Simulation summary

a single Y adatom on Au(111); r²SCAN+rVV10; energy change on exchange with a surface atom: -1.554 eV